Simulation summary

Zr$_2$WTi$_2$C$_5$ (space group R3m), +2% [0001] uniaxial strain by PBEsol => N(E) within ~0.2 eV of E$_F$ 0.238 states/eV per atom, E(ε) − E(0) 5.636 meV atom⁻¹, uniaxial stress (+ tensile, − compressive) 8.317 GPa